Simulation summary

r2SCAN+rVV10 with HSE06 band edges run on I41/a SrMoO4(001) on Pnma Sb2S3(100) finished: valence offset (film less substrate) = -2.45 eV, conduction offset (film less substrate) = 0.948 eV
r2SCAN+rVV10 with HSE06 band edges run on RbF(100) (Fm-3m)/CuInS2(101) (I-42d) junction finished: valence offset (film less substrate) = -3.36 eV, conduction offset (film less substrate) = 3.19 eV